Simulation summary

crystal	space group	system	method	remark	ω_max(Γ) [cm⁻¹]	observed
alpha-PbCsBr3	-	-	SevenNet-l3i5 (machine-learned potential)	without LO-TO splitting	74	-
InGa2AlP4	Amm2	-3% biaxial strain in the (100) plane, other dimensions held	DFT-PBEsol	without LO-TO splitting	450	-
Al7PAs6	R3, rhombohedral	-	PET-MAD-S 1.6 (machine-learned potential)	without LO-TO splitting	404	-
AlP	F-43m, cubic	on the lattice of AlAs	PBE+D3(BJ)	without LO-TO splitting	386	unstrained AlP (F-43m): zone-centre TO phonon 54.6 meV (300 K)
CuPt-ordered InP0.5As0.5	-	+0.5% uniaxial strain along [0001]	GFN1-xTB (tight binding)	without LO-TO splitting	326	-
TiZrCN	P4/mmm	+3% uniaxial strain along [100], other dimensions held	SevenNet-0 (machine-learned potential)	without LO-TO splitting	511	-
Ag4NaP2	R-3m, rhombohedral	-	SevenNet-0 (machine-learned potential)	without LO-TO splitting	193	-
B2 MgAg	Pm-3m	-	r2SCAN+rVV10	without LO-TO splitting	212	-